- GeBiTe3 [P-31m], two-dimensional structure, 4L: rVV10 cleavage energy 0.4 J m-2